Simulation summary

TiMoPtNi (Pmmm) by HSEsol -> theoretical band gap 0.0 eV
LuPd2Ga2 (I4/mmm) by HSE06 -> theoretical band gap 0.0 eV
Sr2TeBr2 (R-3m) by GLLB-SC -> theoretical band gap 5.2 eV
NaAlGeO4 (I-4), on the lattice of NaGaGeO4 by evGW0@PBEsol -> theoretical band gap 7.3 eV
CaPbC4N4S4 (C2) by HSE06 -> theoretical band gap 3.8 eV
RhPt5 (Cmmm), +1.5% biaxial strain parallel to (010) by HSE06 -> theoretical band gap 0.0 eV
MgPb2S2Se (I4/mmm) by r2SCAN -> theoretical band gap 1.4 eV
Ga4AsPSb2 (I-4) by B3LYP -> theoretical band gap 1.0 eV
Ti2CSn (R-3m) by HSE06 -> theoretical band gap 0.0 eV
SrZrO3 (Imma) by DD-RSH-CAM -> theoretical band gap 6.3 eV
Bi2SO6 (C2/c) by RS-DDH -> theoretical band gap 4.4 eV
AlSiS (R-3m), +1.5% biaxial strain in (0001), no Poisson relaxation by DD-PBE0 -> theoretical band gap 1.9 eV